Simulation summary

1. Co₂ScSn (space group Fm3̄m), biaxially strained by +1.5% in the (001) plane: PBEsol+DMFT highest long-lived on-site d-electron moment in the paramagnetic (PM) phase 0.510 μ_B, largest instantaneous d-shell magnetic moment 1.446 μ_B, effective mass enhancement 2.097
2. C₂Hf₃N₂Nb (space group Pmm2): PBEsol+DMFT highest long-lived on-site d-electron moment in the paramagnetic (PM) phase 0.076 μ_B, largest instantaneous d-shell magnetic moment 1.657 μ_B, effective mass enhancement 1.041
3. CoCu₁₀Pt (space group C2/m), at 6 gigapascals: PBEsol+DMFT highest long-lived on-site d-electron moment in the paramagnetic (PM) phase 1.363 μ_B, largest instantaneous d-shell magnetic moment 1.714 μ_B, effective mass enhancement 3.337
4. Co₄N (space group Pm3̄m), +2.4% biaxial strain parallel to (001), zero out-of-plane strain: PBEsol+DMFT highest long-lived on-site d-electron moment in the paramagnetic (PM) phase 1.808 μ_B, largest instantaneous d-shell magnetic moment 1.949 μ_B
5. AlCaNi₃Zn (space group P2/m), -1.5% uniaxial deformation along [100]: PBEsol+DMFT highest long-lived on-site d-electron moment in the paramagnetic (PM) phase 0.081 μ_B, largest instantaneous d-shell magnetic moment 0.962 μ_B, effective mass enhancement 1.280
6. geikielite (MgO₃Ti): PBEsol+DMFT highest long-lived on-site d-electron moment in the paramagnetic (PM) phase 0.000 μ_B, largest instantaneous d-shell magnetic moment 1.169 μ_B
7. Al₂Ni₄YZr (space group P6̄m2): PBEsol+DMFT highest long-lived on-site d-electron moment in the paramagnetic (PM) phase 0.046 μ_B, largest instantaneous d-shell magnetic moment 1.005 μ_B, effective mass enhancement 1.118
8. Fe3Ge (space group Pm-3m), -1% uniaxial strain along [111]: PBEsol+DMFT highest long-lived on-site d-electron moment in the paramagnetic (PM) phase 1.732 μ_B, largest instantaneous d-shell magnetic moment 2.298 μ_B, effective mass enhancement 4.628
9. Pt₂RhTa (space group P4/mmm): PBEsol+DMFT highest long-lived on-site d-electron moment in the paramagnetic (PM) phase 0.057 μ_B, largest instantaneous d-shell magnetic moment 1.228 μ_B, effective mass enhancement 1.038
10. LiNbIrGa (space group F-43m): PBEsol+DMFT highest long-lived on-site d-electron moment in the paramagnetic (PM) phase 0.019 μ_B, largest instantaneous d-shell magnetic moment 1.710 μ_B
11. BaNiZn (space group P6₃/mmc): PBEsol+DMFT highest long-lived on-site d-electron moment in the paramagnetic (PM) phase 0.026 μ_B, largest instantaneous d-shell magnetic moment 0.833 μ_B, effective mass enhancement 1.086
12. Fe₂GaNi₂ (space group R3̄m), lattice fixed to that of Fe₂Ni₂Al: PBEsol+DMFT highest long-lived on-site d-electron moment in the paramagnetic (PM) phase 2.267 μ_B, largest instantaneous d-shell magnetic moment 2.575 μ_B